DFT results

Cs3RbCdCr3Br12 (space group R-3) by r²SCAN+rVV10 → net spin moment 0.60 Bohr magnetons per atom
HgMnS2 (space group I-42d) by DFT-r2SCAN → ρ 5.64 g cm⁻³, decomposition energy ΔEd (compound minus competing phases) 19 meV/atom, atomisation energy per atom 3.06 eV per atom
Cu2Hg2O5 (space group P1) by r²SCAN+rVV10 → calculated band gap 0.19 eV
Ti5Si2C3 MAX phase by DFT-r2SCAN → ρ 4.46 g cm⁻³, decomposition energy ΔEd (compound minus competing phases) 13 meV/atom, atomisation energy per atom 6.46 eV per atom, total DOS at the Fermi energy 0.28 per eV per atom
Pt2Ru3O7 (space group Cmc21) by DFT-r2SCAN → net spin moment 0.00 Bohr magnetons per atom
AgGaSn2Bi4 (space group Cm) by r²SCAN+rVV10 → mean atomic volume 30.8 A^3/atom
MnN2 (space group Pa-3) by DFT-r2SCAN → mean atomic volume 8.6 A^3/atom
Mo3N4 (space group Pbcn) by DFT-r2SCAN → largest atomic magnetic moment 0.82 Bohr magnetons, saturation magnetisation μ_0M_s 0.00 T, abs((N_↑ − N_↓)/(N_↑ + N_↓)) at EF 0.00 %
SmCr2Si2 (space group I4/mmm) by DFT-r2SCAN → decomposition energy ΔEd (compound minus competing phases) -85 meV/atom, total DOS at the Fermi energy 0.42 per eV per atom
FeNb2O7 (space group P-1) by r²SCAN+U+rVV10 → mean atomic volume 11.7 A^3/atom
Co7Pt (space group Fm-3m) by DFT-r2SCAN → stabilisation energy of spiral magnetic order with respect to the lowest-energy collinear order 0.0 meV per magnetic atom, relative reduction in the energy cost of a spin twist due to competing magnetic couplings 10 %, canting angle from collinear alignment of the spin spiral's closest spins that rotate relative to each other 0.00 deg, spin-spiral rotation angle per unit length 0 ° per nm
PtSc2S4 (space group R-3m) by r²SCAN+rVV10 (remark: the magnetic order is undecided) → net spin moment 0.28 Bohr magnetons per atom